Compound  Case  Functional  Remark  Result
Sn dopant at the coincidence-site-lattice interface between Ru(0001) and two stacked graphene sheets  energetically preferred site, 0.82 nm² of interface per solute atom, supercell of 13:16 surface unit cells, rotated 13.9°, graphene strain -1% and -1%  r2SCAN+rVV10  an idealized interface, with no sites tried inside the graphene  nearest Ru neighbour distance from the Sn solute 2.72 Å; nearest C neighbour distance from the Sn solute 3.02 Å; Bader charge of the Sn solute 0.56 e; Hirshfeld-partitioned magnetic moment of solute Sn 0.00 Bohr magnetons; tin solute atomic volume from Voronoi analysis 15.8 Å3
Sn at the (21-31) twin boundary in hcp Ru  most stable site, one solute atom per 0.93 nm²  DFT (r2SCAN)  -  nearest Ru neighbour distance from the Sn solute 2.58 Å; Bader charge of the Sn solute 0.59 e; tin solute atomic volume from Voronoi analysis 17.1 Å3